Simulation summary

According to HSE06+D3(BJ), an S vacancy with added Cl near the interface of amorphous SiO2 on monolayer MoS2 (1.5 Å into the monolayer MoS2 from interface 1) (remark: one site in one model; this method missed its lab check) has an a_iso (95Mo, atom with the most spin, q = 0) of 73.5 MHz.